First-principles data

Q: What does GAM give for a neutral bromine self-interstitial in CsMgBr3 [P6_3/mmc] (cell size N_atoms = 30)?
A: The net spin magnetization integrated over the cell is 1 μ_B and the max. atomic spin moment ms is 0.303 μ_B.

Q: What does WC give for the (001) surface of YZr5Zn6 [Immm] (7.1 Å film)?
A: The workfunction is 3.3 eV.

Q: What does HSE06 give for a neutral P vacancy (next to 3 As, 3 Nb and 2 Ta) in Ta2Nb2As5P3 [Cm] (36-atom cell)?
A: The theoretical ε(lowest unoccupied) − ε(highest occupied) is 0.000 eV.

Task: estimate the r2SCAN result for Mg4Hf4Cu3AgZn4 [P-43m].
Answer: ΔEf -0.1 eV/atom

Q: What does HSE12s give for LaMn4Al8 [C2/m] (remark: not the ground state)?
A: The DOS within ~0.4 eV of EF is 0.333 states/eV per atom, the spin polarization near the Fermi level is -28.98 % and the max. atomic spin moment ms is 4.218 μ_B.

Q: What does PET-MAD-S 1.6 (machine-learned potential) give for aluminum-site silicon in Hf2WAl3 [R-3m] (1 of 12 replaced)?
A: The substitution energy E_sub is -0.3 eV.

Task: estimate the PBEsol result for a neutral sulfur vacancy (6-fold site) in Ca3Y3AgS8 [R-3m] (vs. pure elements, 30 atoms/cell).
Answer: defect formation energy 4.8 eV

Task: estimate the PBEsol result for As substituting for P in BaIr8P4 [P-1] (1 in 8).
Answer: DOS within ~0.4 eV of EF 0.419 states/eV per atom

Task: estimate the PBEsol result for the (001) surface of CsAuSe2S [C2/c] (7.0 Å film).
Answer: theoretical min. direct gap 1.613 eV

Task: estimate the PBEsol result for HfZr3N2(010) [Amm2] (3.8 Å thin film).
Answer: surface energy per unit area 2.2 J/m²

Q: What does PBEsol give for a neutral O vacancy in NiTl2OsO6 [Fm-3m] (40-atom cell) (remark: not the ground state; doubtful: the moment doesn't fit the electron count, so bands are partly filled on this k-mesh)?
A: The theoretical ε(lowest unoccupied) − ε(highest occupied) is 0.000 eV.

Q: What does HSE06 give for neutral antisite niobium on the tungsten sublattice in Nb6WAl [Pm-3] (cell size N_atoms = 32)?
A: The DOS within ~0.4 eV of EF is 0.667 states/eV per atom.

Q: What does r2SCAN give for a (10-10)-oriented film of MgLaPd2Ge2 (~8 Å thick, indexed on the ordered crystal's axes, outermost Pd replaced by Ag)?
A: The workfunction is 4.4 eV.

Task: estimate the r2SCAN result for Fe5CoNi4 [P4/mmm].
Answer: volume 11 Å3/atom

Task: estimate the r2SCAN result for a neutral copper vacancy in CrPt6Cu [Fm-3m] (cell size N_atoms = 32).
Answer: DOS within ~0.4 eV of EF 1.037 states/eV per atom, spin polarization near the Fermi level 14.66 % and max. atomic spin moment ms 3.327 μ_B

Q: What does PBEsol+DMFT give for hafnium-site niobium (next to 3 C and 3 N) in Hf2ZrC2N [P3m1] (1 of 8 replaced)?
A: The largest paramagnetic-state d-shell local moment at long times is 0.060 μ_B and the largest instantaneous d-shell magnetic moment is 1.639 μ_B.